DFT results

[HSE06-D3(BJ)//r2SCAN+rVV10] Si(110) surface with each topmost Si atom bonded to one H atom, etch step (*Si)(*SiH)SiCl2 + Cl2(g) → (*SiH)SiCl3 + *SiCl (Cl2 breaking the Si-Si back bond; once the site has reacted with 1 HCl), periodic slab with a lateral area of 1.25 nm² (remark: not checked against measurements): E_ads of the reactant (negative if bound) = -0.25 eV, relative energy of the product (separated reactants = 0) = -4.11 eV